[optB88-vdW] AgTl₂AsSe₄ [P1], neutral H at an interstitial site, 32-atom simulation cell, with respect to the elemental phases (remark: doubtful: it includes the strain energy of another functional's geometry): formation energy = 1.10 eV
[DFT-PBEsol] CuFeSb [P4/nmm], (100) surface, 3.8 Å film: magnetic moment = 0.79 μB per atom